First-principles data

compound  symmetry  system  functional  remark  result
Ru on one Si site 0.3 Å below the Si-terminated C49-TiSi₂(021) surface  -  axes a < c < b  r²SCAN+rVV10 on rescaled rev-vdW-DF2 geometries  the same calculation in rev-vdW-DF2 missed its lab check on pure metals; the real surface would probably be partly covered by its own adatoms  ΔE_sub (Ru from Ru(s), Si to Si(s)) 0.72 eV; energy of segregation from the corresponding site 5.1 Å deep to this site (negative if favorable) -0.11 eV
BN  F4̄3m  nitrogen-site oxygen adjacent to nitrogen-site sulfur, charge +1, spin 1/2, about Cs symmetry, nucleus: S with 4 B at 1.70 to 1.79 Å, part of the defect, 1.7 Å from the atom with the most spin  DD-PBE0 on HSE06 geometries  this charge is never the stable one  quadrupole coupling constant (QCC) eQV_zz/h for sulfur-33 -1.49 MHz; spin density integrated over the atom's Voronoi cell 0.060 electrons